HNMe2 adsorbed on GaN(0001), with three Cl for every four top Ga atoms, coverage 0.95 per nm², intact by r2SCAN+rVV10 (remark: the slab has an unscreened polarization field) -> nearest nonbonded approach of adsorbate H to surface Cl 2.75 Å